| Compound | Case | Method | Remark | Mean Bader charge of surface Si bonded to 1 added Cl, after modification [e] | Mean d(Si–O) of intact back bonds, pre-modification, surface Si receiving 1 added Cl [Å] | Post-modification average Si–O back-bond distance (unbroken bonds) at surface Si sites with 1 added Cl [Å] |
|---|---|---|---|---|---|---|
| a-SiO2 with free OH groups (restructured, HCl uptake of 5.5 molecules nm⁻²) | surface unit cell of 1.45 nm² | r2SCAN+rVV10 | a rebuilt layer, which a real surface needn't reach; one patch of a glass that a learned potential made | 3.29 | 1.633 | 1.621 |